DFT results

Crystal	Space group	Functional	Reflectivity at 450 nm [%]	Reflectivity at 550 nm [%]	Reflectivity at 633 nm [%]	Reflectivity at 650 nm [%]
Ni4SbAs	Imma	r²SCAN	47	53	58	58
La₅Ru₂Pt₂	Cmce	r²SCAN	53	60	61	61
Sc₅IrPt₂In₂	P4/mbm	r²SCAN	51	55	56	56
MnTaS₄	C2/m	r2SCAN+rVV10	36	38	36	36
Ca₂AuGa₂	C2/m	r²SCAN	52	54	60	59
Pd₇SnSb₂Te₂	I4/mmm	r²SCAN	60	70	71	70
Y₆Ru₅Rh	Immm	r²SCAN	35	43	49	50
Pt6Zn8Ga	R-3	r²SCAN	59	54	65	69
TiCoIrAl	F-43m	r²SCAN	52	46	43	44
Pd₇GaP₂	I4/mmm	r²SCAN	51	59	64	64
VPt₇	I4/mmm	r²SCAN	68	70	74	74
Cu₃Ga₄	C2/m	r²SCAN	75	72	69	69
AuGeSb2	I-42d	r2SCAN+rVV10	43	40	44	44
CaScAu2Ga2	P-3m1	r²SCAN	43	51	51	50
Co₂ZnGa	P4/mmm	r²SCAN	48	52	54	54
YPt₂Ga₂	I4/mmm	r²SCAN	35	62	72	73
Y₃Mg₃RhPd₂	P-62m	r²SCAN	47	49	62	63
TiCo3B2	P6/mmm	r²SCAN	53	55	59	59
CaIr2GaGe	P4/nmm	r²SCAN	52	54	55	54
LaMgZn	Pmma	r²SCAN	63	69	70	70
Li₂MgIr	P-43m	r²SCAN	61	64	68	68
Y₄AgGa₁₂	Im-3m	r²SCAN	67	66	68	68
ordered SrSn₀.₅Ge₀.₅	Amm2	r²SCAN	43	45	41	40
La₆Ag₅Au	Cmmm	r²SCAN	47	57	51	52
Rh2AgB	R-3m	r²SCAN	50	53	57	59
Sr₂Pt₇	R-3m	r²SCAN	58	62	64	65
YCu₂In	Pmma	r²SCAN	53	52	57	58
TiPd₂Cu	P4/mmm	r²SCAN	55	51	56	57
Mg₃Ga₁₁	Immm	r²SCAN	82	82	81	81
GdMg2Ag	Fm-3m	r²SCAN	54	48	48	48
SrNiAs₂	Cmcm	r²SCAN	38	44	50	51
BiIn₂S₄	Imma	r2SCAN+rVV10	28	24	22	21